At the HSEsol level, hafnium titanate (P21/m) shows a computed minimum direct band gap of 5.023 eV.
According to HSE, an ultrathin sheet of Hf6S10TeSe (isotropic in-plane strain of +2%) has a computed minimum direct band gap of 1.657 eV.